{"formula": "trigonal Mo₂STe₃", "sg": "P3m1, trigonal", "case": "ε_biax = +2% in the (0001) plane", "xc": "rev-vdW-DF2", "mean atomic volume [Å³/atom]": 23.9}
{"formula": "tetragonal Ni₅Zn₂Al₃", "sg": "P4/mmm, tetragonal", "xc": "LDA", "mean atomic volume [Å³/atom]": 11.2}
{"formula": "BAl2As2Sb", "sg": "Imm2", "xc": "PBEsol", "mean atomic volume [Å³/atom]": 21.3}
{"formula": "monoclinic Li₄AgF₅", "sg": "C2/m, monoclinic", "case": "ε_biax = -0.75% in the (001) plane", "xc": "PBE", "mean atomic volume [Å³/atom]": 10.4}